Formula & Symmetry & Theory & Result \\
\hline
Rh$_6$Os$_3$Hf$_7$Mg$_2$ & P$\bar{3}$m1, #164 & PBE & heat of formation -0.8 eV per atom \\
half-Heusler IrTiAs & F$\bar{4}$3m, #216 & r²SCAN & calculated band gap E$_g$ 1.1 eV \\